Simulation summary

Task: estimate the r2SCAN result for chalcopyrite AgAlS₂.
Answer: lattice thermal conductivity along the a axis at 300 K from the Boltzmann transport equation with r2SCAN 1.22 W m-1 K-1, κph(300 K) parallel to b from the Peierls–Boltzmann equation at the r²SCAN level 1.22 W m-1 K-1, phonon thermal conductivity along the c axis at 300 K from r2SCAN Boltzmann transport calculations 1.07 W m-1 K-1, r2SCAN BTE mean free path Λ50 at 50% thermal conductivity accumulation at 300 K 7.6 nm, isotopically pure average lattice thermal conductivity at 300 K (r2SCAN, BTE) 1.18 W m-1 K-1 and four-phonon scattering fraction for heat-carrying modes at 300 K from the Boltzmann transport equation with r2SCAN 30.5 %

Task: estimate the r2SCAN result for trigonal O₆PbSiTe [P312].
Answer: lattice thermal conductivity along the a axis at 300 K from the Boltzmann transport equation with r2SCAN 6.98 W m-1 K-1, κph(300 K) parallel to b from the Peierls–Boltzmann equation at the r²SCAN level 6.98 W m-1 K-1, phonon thermal conductivity along the c axis at 300 K from r2SCAN Boltzmann transport calculations 2.64 W m-1 K-1, r2SCAN BTE mean free path Λ50 at 50% thermal conductivity accumulation at 300 K 13.2 nm, isotopically pure average lattice thermal conductivity at 300 K (r2SCAN, BTE) 5.60 W m-1 K-1 and four-phonon scattering fraction for heat-carrying modes at 300 K from the Boltzmann transport equation with r2SCAN 13.6 %

Task: estimate the r2SCAN result for MgSiO3 post-perovskite [Cmcm].
Answer: lattice thermal conductivity along the a axis at 300 K from the Boltzmann transport equation with r2SCAN 25.45 W m-1 K-1, κph(300 K) parallel to b from the Peierls–Boltzmann equation at the r²SCAN level 9.96 W m-1 K-1, phonon thermal conductivity along the c axis at 300 K from r2SCAN Boltzmann transport calculations 15.89 W m-1 K-1, r2SCAN BTE mean free path Λ50 at 50% thermal conductivity accumulation at 300 K 12.2 nm, isotopically pure average lattice thermal conductivity at 300 K (r2SCAN, BTE) 17.43 W m-1 K-1 and four-phonon scattering fraction for heat-carrying modes at 300 K from the Boltzmann transport equation with r2SCAN 9.1 %
When MgSiO3 (enstatite, Pbca) is measured, the thermal conductivity is 4.5 W/(m K) (298 K, average of literature measurements, mostly 20-35 C) and the thermal conductivity is 4.47 W/(m K) (293 K).

Q: What does r2SCAN give for hexagonal InLaO₃ [P6₃cm]?
A: The lattice thermal conductivity along the a axis at 300 K from the Boltzmann transport equation with r2SCAN is 11.69 W m-1 K-1, the κph(300 K) parallel to b from the Peierls–Boltzmann equation at the r²SCAN level is 11.69 W m-1 K-1, the phonon thermal conductivity along the c axis at 300 K from r2SCAN Boltzmann transport calculations is 13.03 W m-1 K-1, the r2SCAN BTE mean free path Λ50 at 50% thermal conductivity accumulation at 300 K is 159.0 nm, the isotopically pure average lattice thermal conductivity at 300 K (r2SCAN, BTE) is 12.20 W m-1 K-1 and the four-phonon scattering fraction for heat-carrying modes at 300 K from the Boltzmann transport equation with r2SCAN is 6.1 %.

Task: estimate the r2SCAN result for monoclinic NbO₆TiY [P2₁/c].
Answer: lattice thermal conductivity along the a axis at 300 K from the Boltzmann transport equation with r2SCAN 6.00 W m-1 K-1, κph(300 K) parallel to b from the Peierls–Boltzmann equation at the r²SCAN level 4.69 W m-1 K-1, phonon thermal conductivity along the c axis at 300 K from r2SCAN Boltzmann transport calculations 3.56 W m-1 K-1, r2SCAN BTE mean free path Λ50 at 50% thermal conductivity accumulation at 300 K 28.8 nm, isotopically pure average lattice thermal conductivity at 300 K (r2SCAN, BTE) 4.76 W m-1 K-1 and four-phonon scattering fraction for heat-carrying modes at 300 K from the Boltzmann transport equation with r2SCAN 3.8 %

Q: What does r2SCAN give for tetragonal Cu₂MgSnTe₄ [I4̄2m]?
A: The lattice thermal conductivity along the a axis at 300 K from the Boltzmann transport equation with r2SCAN is 6.40 W m-1 K-1, the κph(300 K) parallel to b from the Peierls–Boltzmann equation at the r²SCAN level is 6.40 W m-1 K-1, the phonon thermal conductivity along the c axis at 300 K from r2SCAN Boltzmann transport calculations is 5.34 W m-1 K-1, the r2SCAN BTE mean free path Λ50 at 50% thermal conductivity accumulation at 300 K is 112.7 nm, the isotopically pure average lattice thermal conductivity at 300 K (r2SCAN, BTE) is 6.15 W m-1 K-1 and the four-phonon scattering fraction for heat-carrying modes at 300 K from the Boltzmann transport equation with r2SCAN is 18.1 %.

Task: estimate the r²SCAN+rVV10 result for stannite Cu2CdSiTe4 [I-42m].
Answer: lattice thermal conductivity along the a axis at 300 K from the Boltzmann transport equation with r2SCAN 5.43 W m-1 K-1, κph(300 K) parallel to b from the Peierls–Boltzmann equation at the r²SCAN level 5.43 W m-1 K-1, phonon thermal conductivity along the c axis at 300 K from r2SCAN Boltzmann transport calculations 4.25 W m-1 K-1, r2SCAN BTE mean free path Λ50 at 50% thermal conductivity accumulation at 300 K 116.9 nm, isotopically pure average lattice thermal conductivity at 300 K (r2SCAN, BTE) 5.11 W m-1 K-1 and four-phonon scattering fraction for heat-carrying modes at 300 K from the Boltzmann transport equation with r2SCAN 17.0 %

Task: estimate the r2SCAN result for rhombohedral B₆CaO₁₈SnSr₆ [R3̄].
Answer: lattice thermal conductivity along the a axis at 300 K from the Boltzmann transport equation with r2SCAN 1.57 W m-1 K-1, κph(300 K) parallel to b from the Peierls–Boltzmann equation at the r²SCAN level 1.57 W m-1 K-1, phonon thermal conductivity along the c axis at 300 K from r2SCAN Boltzmann transport calculations 1.90 W m-1 K-1, r2SCAN BTE mean free path Λ50 at 50% thermal conductivity accumulation at 300 K 19.2 nm, isotopically pure average lattice thermal conductivity at 300 K (r2SCAN, BTE) 1.69 W m-1 K-1 and four-phonon scattering fraction for heat-carrying modes at 300 K from the Boltzmann transport equation with r2SCAN 11.6 %

Task: estimate the r2SCAN result for BaTe3 [P-421m].
Answer: lattice thermal conductivity along the a axis at 300 K from the Boltzmann transport equation with r2SCAN 0.59 W m-1 K-1, κph(300 K) parallel to b from the Peierls–Boltzmann equation at the r²SCAN level 0.59 W m-1 K-1, phonon thermal conductivity along the c axis at 300 K from r2SCAN Boltzmann transport calculations 0.69 W m-1 K-1, r2SCAN BTE mean free path Λ50 at 50% thermal conductivity accumulation at 300 K 7.1 nm, isotopically pure average lattice thermal conductivity at 300 K (r2SCAN, BTE) 0.62 W m-1 K-1 and four-phonon scattering fraction for heat-carrying modes at 300 K from the Boltzmann transport equation with r2SCAN 10.1 %

Q: What does r²SCAN+rVV10 give for Mg3SbN [Pm-3m]?
A: The lattice thermal conductivity along the a axis at 300 K from the Boltzmann transport equation with r2SCAN is 9.13 W m-1 K-1, the κph(300 K) parallel to b from the Peierls–Boltzmann equation at the r²SCAN level is 9.13 W m-1 K-1, the phonon thermal conductivity along the c axis at 300 K from r2SCAN Boltzmann transport calculations is 9.13 W m-1 K-1, the r2SCAN BTE mean free path Λ50 at 50% thermal conductivity accumulation at 300 K is 21.7 nm, the isotopically pure average lattice thermal conductivity at 300 K (r2SCAN, BTE) is 9.39 W m-1 K-1 and the four-phonon scattering fraction for heat-carrying modes at 300 K from the Boltzmann transport equation with r2SCAN is 9.2 %.

Task: estimate the r2SCAN result for tetragonal OV₈ [P4₂/mnm] (remark: without scattering by electrons; metallic, and in good metals electrons carry most of the heat; the lattice part leaves out scattering by electrons, so may be too high).
Answer: lattice thermal conductivity along the a axis at 300 K from the Boltzmann transport equation with r2SCAN 29.22 W m-1 K-1, κph(300 K) parallel to b from the Peierls–Boltzmann equation at the r²SCAN level 29.22 W m-1 K-1, phonon thermal conductivity along the c axis at 300 K from r2SCAN Boltzmann transport calculations 57.61 W m-1 K-1, isotopically pure average lattice thermal conductivity at 300 K (r2SCAN, BTE) 38.70 W m-1 K-1 and LTC in the direction of easiest heat flow at 300 K from the phonon Boltzmann equation at the r2SCAN level 57.61 W m-1 K-1

Task: estimate the r2SCAN result for BaAs2O6 [C2/c].
Answer: lattice thermal conductivity along the a axis at 300 K from the Boltzmann transport equation with r2SCAN 3.81 W m-1 K-1, κph(300 K) parallel to b from the Peierls–Boltzmann equation at the r²SCAN level 3.05 W m-1 K-1, phonon thermal conductivity along the c axis at 300 K from r2SCAN Boltzmann transport calculations 6.04 W m-1 K-1, r2SCAN BTE mean free path Λ50 at 50% thermal conductivity accumulation at 300 K 20.2 nm, isotopically pure average lattice thermal conductivity at 300 K (r2SCAN, BTE) 3.98 W m-1 K-1 and four-phonon scattering fraction for heat-carrying modes at 300 K from the Boltzmann transport equation with r2SCAN 7.4 %

Q: What does r²SCAN+rVV10 give for AlGeTe3 [P-31m]?
A: The lattice thermal conductivity along the a axis at 300 K from the Boltzmann transport equation with r2SCAN is 5.10 W m-1 K-1, the κph(300 K) parallel to b from the Peierls–Boltzmann equation at the r²SCAN level is 5.10 W m-1 K-1, the r2SCAN BTE mean free path Λ50 at 50% thermal conductivity accumulation at 300 K is 44.4 nm, the isotopically pure average lattice thermal conductivity at 300 K (r2SCAN, BTE) is 3.82 W m-1 K-1, the four-phonon scattering fraction for heat-carrying modes at 300 K from the Boltzmann transport equation with r2SCAN is 5.2 % and the LTC in the direction of easiest heat flow at 300 K from the phonon Boltzmann equation at the r2SCAN level is 5.10 W m-1 K-1.

Q: What does r2SCAN give for monoclinic Ca₅O₆Sr [C2/m]?
A: The lattice thermal conductivity along the a axis at 300 K from the Boltzmann transport equation with r2SCAN is 9.18 W m-1 K-1, the κph(300 K) parallel to b from the Peierls–Boltzmann equation at the r²SCAN level is 8.25 W m-1 K-1, the phonon thermal conductivity along the c axis at 300 K from r2SCAN Boltzmann transport calculations is 9.47 W m-1 K-1, the r2SCAN BTE mean free path Λ50 at 50% thermal conductivity accumulation at 300 K is 47.7 nm, the isotopically pure average lattice thermal conductivity at 300 K (r2SCAN, BTE) is 8.99 W m-1 K-1 and the four-phonon scattering fraction for heat-carrying modes at 300 K from the Boltzmann transport equation with r2SCAN is 6.9 %.

Q: What does r2SCAN give for Al₂O₄Zn spinel [Fd3̄m]?
A: The lattice thermal conductivity along the a axis at 300 K from the Boltzmann transport equation with r2SCAN is 29.18 W m-1 K-1, the κph(300 K) parallel to b from the Peierls–Boltzmann equation at the r²SCAN level is 29.18 W m-1 K-1, the phonon thermal conductivity along the c axis at 300 K from r2SCAN Boltzmann transport calculations is 29.18 W m-1 K-1, the r2SCAN BTE mean free path Λ50 at 50% thermal conductivity accumulation at 300 K is 108.9 nm, the isotopically pure average lattice thermal conductivity at 300 K (r2SCAN, BTE) is 30.03 W m-1 K-1 and the four-phonon scattering fraction for heat-carrying modes at 300 K from the Boltzmann transport equation with r2SCAN is 3.0 %.
Experimentally, Al2O4Zn (Fd-3m) has a thermal conductivity of 27.3 W/(m K) (ceramic, 97.0% dense, xenon flash).

Q: What does r²SCAN+rVV10 give for AgZnGaTe3 [Cm]?
A: The lattice thermal conductivity along the a axis at 300 K from the Boltzmann transport equation with r2SCAN is 2.70 W m-1 K-1, the κph(300 K) parallel to b from the Peierls–Boltzmann equation at the r²SCAN level is 3.45 W m-1 K-1, the phonon thermal conductivity along the c axis at 300 K from r2SCAN Boltzmann transport calculations is 2.56 W m-1 K-1, the r2SCAN BTE mean free path Λ50 at 50% thermal conductivity accumulation at 300 K is 72.3 nm, the isotopically pure average lattice thermal conductivity at 300 K (r2SCAN, BTE) is 2.97 W m-1 K-1 and the four-phonon scattering fraction for heat-carrying modes at 300 K from the Boltzmann transport equation with r2SCAN is 25.0 %.